First-principles data

formula  space group  functional  calculated band gap in the presence of spin-orbit coupling [eV]
CrIr$_{3}$  No. 194  r2SCAN meta-GGA  0.00
La$_{2}$Ni$_{3}$IrGe$_{4}$  No. 115  r2SCAN meta-GGA  0.00
Cu$_{6}$TiMoSe$_{8}$  No. 111  HSE06 hybrid DFT  0.26
WPt6Cu5  Cmmm  r2SCAN meta-GGA  0.00
TiV$_{5}$Sn$_{2}$  No. 115  r2SCAN meta-GGA  0.00
BiPtTeO6  P-31c  HSE06 hybrid DFT  0.00
Pd12Au6Sb  R-3  r2SCAN meta-GGA  0.00
K$_{4}$CaZn$_{3}$F$_{12}$  No. 229  HSE06 hybrid DFT  6.85
ZnHf6N3  P21/m  r2SCAN meta-GGA  0.00
Ti$_{6}$TaPt$_{5}$  No. 10  r2SCAN meta-GGA  0.00
BaSr3Pt  Cmc21  r²SCAN+rVV10  0.00
La$_{2}$ZnSnBi$_{3}$  No. 115  r²SCAN+rVV10  0.00
Pd8AlTe2  C2/m  r2SCAN meta-GGA  0.00
Ag$_{2}$AuF$_{6}$  No. 14  r2SCAN meta-GGA  0.00